Task: estimate the r2SCAN+rVV10 result for Pca2₁ HfO2 with 3.12% Mg on cation sites, compensated by vacancies on 1.56% of O sites ((111) layer strained biaxially by -2%, random alloy modelled by a single Hf31MgO63 SQS, no domain walls, long axis as 1 and polarization direction as 3, fluorite taken as the nonpolar reference).
Answer: clamped-ion piezoelectric constant e33 0.58 C/m2, internal-strain term of e33 -2.19 C/m2 and clamped-ion elastic constant C33 469 GPa

Task: estimate the r2SCAN+rVV10 result for Pca2₁ HfO2 with 6.25% In on cation sites, compensated by vacancies on 1.56% of O sites ((001) layer strained biaxially by +2%, random alloy modelled by a single Hf30In2O63 SQS, no domain walls, long axis as 1 and polarization direction as 3, fluorite taken as the nonpolar reference).
Answer: clamped-ion piezoelectric constant e33 0.53 C/m2, internal-strain term of e33 -2.33 C/m2 and clamped-ion elastic constant C33 430 GPa

Q: What does r2SCAN+rVV10 give for Zn and Zr co-doped wurtzite GaN (16.7% and 16.7% of cation sites, respectively) ((0001) film, -2% biaxial strain, one Ga32Zn8Zr8N48 SQS, single-domain)?
A: The clamped-ion piezoelectric constant e33 is -1.03 C/m2, the internal-strain term of e33 is 2.25 C/m2 and the clamped-ion elastic constant C33 is 426 GPa.

Task: estimate the r2SCAN+rVV10 result for polar o-HfO2 co-doped on the cation sublattice with Y (3.12%) and Nb (3.12%) (mechanically free, single Hf30YNbO64 SQS, monodomain, long axis as 1, polarization as 3, sign of P taken from the fluorite reference).
Answer: clamped-ion piezoelectric constant e33 0.62 C/m2, internal-strain term of e33 -2.05 C/m2 and clamped-ion elastic constant C33 451 GPa

Q: What does r2SCAN+rVV10 give for polar orthorhombic (Pca21) HfO2 with Sr on 6.25% of the cation sites and compensating vacancies on 3.12% of the O sites ((001) film at +2% biaxial strain, one quasi-random Hf30Sr2O62 cell, single domain, axis 1 the long one and 3 along the polarization as counted from fluorite)?
A: The clamped-ion piezoelectric constant e33 is 0.49 C/m2, the internal-strain term of e33 is -2.47 C/m2 and the clamped-ion elastic constant C33 is 408 GPa.

Task: estimate the r2SCAN+rVV10 result for ZnO in the wurtzite structure ((0001) thin film under +2% epitaxial strain, equal biaxial, single domain).
Answer: clamped-ion piezoelectric constant e33 -0.62 C/m2, internal-strain term of e33 2.25 C/m2 and clamped-ion elastic constant C33 282 GPa

Task: estimate the r2SCAN+rVV10 result for Li and P co-doped wurtzite AlN (12.5% and 12.5% of cation sites, respectively) (zero stress, single Al36Li6P6N48 SQS, monodomain state).
Answer: clamped-ion piezoelectric constant e33 -0.33 C/m2, internal-strain term of e33 1.89 C/m2 and clamped-ion elastic constant C33 460 GPa

Q: What does r2SCAN+rVV10 give for ZrO2 (polar orthorhombic, Pca2_1) with Ce on 12.5% of cation sites, dopants filling adjacent cation planes in turn, the planes perpendicular to the orthorhombic c axis of the polar phase (mechanically free, Zr28Ce4O64 cell, monodomain, long axis as 1, polarization as 3, sign of P taken from the fluorite reference)?
A: The clamped-ion piezoelectric constant e33 is 0.65 C/m2, the internal-strain term of e33 is -2.51 C/m2 and the clamped-ion elastic constant C33 is 414 GPa.

Q: What does r2SCAN+rVV10 give for wurtzite AlN with La on 8.33% of the cation sites ((0001) film at -2% biaxial strain, one quasi-random Al44La4N48 cell, single domain)?
A: The clamped-ion piezoelectric constant e33 is -0.64 C/m2, the internal-strain term of e33 is 1.80 C/m2 and the clamped-ion elastic constant C33 is 463 GPa.

Q: What does r2SCAN+rVV10 give for polar orthorhombic (Pca21) HfO2 ((011) film at +1% biaxial strain, single domain, axis 1 the long one and 3 along the polarization as counted from fluorite)?
A: The clamped-ion piezoelectric constant e33 is 0.62 C/m2, the internal-strain term of e33 is -2.09 C/m2 and the clamped-ion elastic constant C33 is 444 GPa.

Task: estimate the r2SCAN+rVV10 result for polar orthorhombic (Pca21) Hf0.5Zr0.5O2 with La on 18.8% of the cation sites and compensating vacancies on 4.69% of the O sites (stress-free, one quasi-random Hf13Zr13La6O61 cell, single domain, axis 1 the long one and 3 along the polarization as counted from fluorite) (remark: the polar phase is strongly distorted; functionals disagree widely).
Answer: clamped-ion piezoelectric constant e33 0.38 C/m2 and internal-strain term of e33 -0.44 C/m2

Q: What does r2SCAN+rVV10 give for Be and Si co-doped wurtzite GaN (16.7% and 16.7% of cation sites, respectively) (zero stress, single Ga32Be8Si8N48 SQS, monodomain state)?
A: The clamped-ion piezoelectric constant e33 is -0.79 C/m2, the internal-strain term of e33 is 1.43 C/m2 and the clamped-ion elastic constant C33 is 511 GPa.

Q: What does r2SCAN+rVV10 give for wurtzite AlN with Sc on 8.33% of the cation sites ((0001) film at -2% biaxial strain, one quasi-random Al44Sc4N48 cell, single domain)?
A: The clamped-ion piezoelectric constant e33 is -0.57 C/m2, the internal-strain term of e33 is 1.88 C/m2 and the clamped-ion elastic constant C33 is 483 GPa.

Q: What does r2SCAN+rVV10 give for Pca2₁ Hf0.5Zr0.5O2 with 6.25% Y on cation sites, compensated by vacancies on 1.56% of O sites ((111) layer strained biaxially by +3%, random alloy modelled by a single Hf15Zr15Y2O63 SQS, no domain walls, long axis as 1 and polarization direction as 3, fluorite taken as the nonpolar reference)?
A: The clamped-ion piezoelectric constant e33 is 0.53 C/m2, the internal-strain term of e33 is -2.45 C/m2 and the clamped-ion elastic constant C33 is 412 GPa.

Task: estimate the r2SCAN+rVV10 result for Pca2₁ ZrO2 with 12.5% Ga on cation sites, compensated by vacancies on 3.12% of O sites ((111) layer strained biaxially by +2%, random alloy modelled by a single Zr28Ga4O62 SQS, no domain walls, long axis as 1 and polarization direction as 3, fluorite taken as the nonpolar reference) (remark: the polar phase is strongly distorted).
Answer: clamped-ion piezoelectric constant e33 0.36 C/m2, internal-strain term of e33 -1.25 C/m2 and clamped-ion elastic constant C33 416 GPa

Q: What does r2SCAN+rVV10 give for wurtzite Al0.75Sc0.25N alloyed with In at 2.08% of the cation sites (zero stress, single Al35Sc12InN48 SQS, monodomain state)?
A: The clamped-ion piezoelectric constant e33 is -0.51 C/m2, the internal-strain term of e33 is 2.68 C/m2 and the clamped-ion elastic constant C33 is 388 GPa.

Q: What does r2SCAN+rVV10 give for polar orthorhombic (Pca21) ZrO2 with Ba on 3.12% of the cation sites and compensating vacancies on 1.56% of the O sites ((111) film at -2% biaxial strain, one quasi-random Zr31BaO63 cell, single domain, axis 1 the long one and 3 along the polarization as counted from fluorite)?
A: The clamped-ion piezoelectric constant e33 is 0.60 C/m2, the internal-strain term of e33 is -2.95 C/m2 and the clamped-ion elastic constant C33 is 426 GPa.

Q: What does r2SCAN+rVV10 give for polar orthorhombic (Pca21) Hf0.5Zr0.5O2 with Al on 6.25% of the cation sites and compensating vacancies on 1.56% of the O sites ((111) film at +2% biaxial strain, one quasi-random Hf15Zr15Al2O63 cell, single domain, axis 1 the long one and 3 along the polarization as counted from fluorite)?
A: The clamped-ion piezoelectric constant e33 is 0.46 C/m2, the internal-strain term of e33 is -1.68 C/m2 and the clamped-ion elastic constant C33 is 437 GPa.

Task: estimate the r2SCAN+rVV10 result for polar orthorhombic (Pca21) Hf0.5Zr0.5O2 with La on 6.25% of the cation sites and compensating vacancies on 1.56% of the O sites ((001) film at -1% biaxial strain, one quasi-random Hf15Zr15La2O63 cell, single domain, axis 1 the long one and 3 along the polarization as counted from fluorite).
Answer: clamped-ion piezoelectric constant e33 0.62 C/m2, internal-strain term of e33 -1.87 C/m2 and clamped-ion elastic constant C33 430 GPa

Q: What does r2SCAN+rVV10 give for wurtzite Al0.75Sc0.25N in which Hf replaces 4.17% of the cations and C replaces 4.17% of the anions (zero stress, single Al34Sc12Hf2C2N46 SQS, monodomain state)?
A: The clamped-ion piezoelectric constant e33 is -0.50 C/m2, the internal-strain term of e33 is 3.03 C/m2 and the clamped-ion elastic constant C33 is 373 GPa.

Q: What does r2SCAN+rVV10 give for wurtzite GaN with Li on 16.7% of the cation sites and Nb on 16.7% of the cation sites (stress-free, one quasi-random Ga32Li8Nb8N48 cell, single domain) (remark: the gap is narrow, which makes responses unsure)?
A: The clamped-ion piezoelectric constant e33 is -0.79 C/m2, the internal-strain term of e33 is 1.93 C/m2 and the clamped-ion elastic constant C33 is 386 GPa.

Q: What does r2SCAN+rVV10 give for Ga and La co-doped wurtzite AlN (4.17% and 4.17% of cation sites, respectively) (zero stress, single Al44Ga2La2N48 SQS, monodomain state)?
A: The clamped-ion piezoelectric constant e33 is -0.51 C/m2, the internal-strain term of e33 is 2.00 C/m2 and the clamped-ion elastic constant C33 is 452 GPa.

Q: What does r2SCAN+rVV10 give for Pca2₁ Hf0.5Zr0.5O2 with 12.5% Tb on cation sites, compensated by vacancies on 3.12% of O sites (mechanically free, single Hf14Zr14Tb4O62 SQS, monodomain, long axis as 1, polarization as 3, sign of P taken from the fluorite reference) (remark: functionals disagree widely)?
A: The clamped-ion piezoelectric constant e33 is 0.50 C/m2 and the internal-strain term of e33 is -1.30 C/m2.

Task: estimate the r2SCAN+rVV10 result for polar o-ZrO2 co-doped on the cation sublattice with In (3.12%) and Ta (3.12%) (mechanically free, single Zr30InTaO64 SQS, monodomain, long axis as 1, polarization as 3, sign of P taken from the fluorite reference).
Answer: clamped-ion piezoelectric constant e33 0.66 C/m2, internal-strain term of e33 -2.33 C/m2 and clamped-ion elastic constant C33 423 GPa